{"formula": "O vacancy decorated with 2 H atoms near the amorphous HfO2/amorphous InGa3Zn2O8 interface", "case": "0.7 Å into the a-InGa3Zn2O8 from interface 1", "xc": "r2SCAN", "remark": "one site in one model; a nearby site is lower; a lower state of another sort isn't counted; a lower structure may be missing; the passivant doesn't stay bonded at the defect; includes a wider rearrangement of the stack; not checked against measurements", "binding energy, positive = bound, referenced to 2 separate H interstitial atoms 4.9 Å into the amorphous InGa3Zn2O8, at E_F = E_V(a-InGa3Zn2O8) [eV]": -0.86, "E_b (positive = bound) vs. 2 isolated interstitial H atoms 4.9 Å into a-InGa3Zn2O8, E_F at midgap of a-InGa3Zn2O8 [eV]": -0.86, "binding energy, positive = bound, referenced to 2 separate H interstitial atoms 4.9 Å into the amorphous InGa3Zn2O8, at E_F = E_C(a-InGa3Zn2O8) [eV]": -0.86}